LDA predicts that cubic potassium niobium oxide has a calculated energy gap of 1.50 eV. v2-sregTM gives NiCu3 (space group I4/mmm) a mean density of states in a window of roughly ±0.4 eV centred on EF of 0.494 states/eV per atom. HSE06 predicts that BaSrMg2P2H2 (space group P3m1) (superlattice, 2/2 stacking) has an atomic volume of 20.0 A^3/atom. TM predicts that Fe3CoAl4 (space group P4/mmm) has a magnetic moment per atom of 0.22 μB/atom.